BaAuSe₃ (P2₁/m) / r²SCAN+rVV10 / mean Bader charge (Ba): 1.48 e / mean Bader charge (Au): 0.02 e / mean Bader charge (Se): -0.50 e